Compound & Symmetry & Theory & Volume [Å³/atom] \\
\hline
MgCuP & P63mc & r²SCAN+rVV10 & 14.7 \\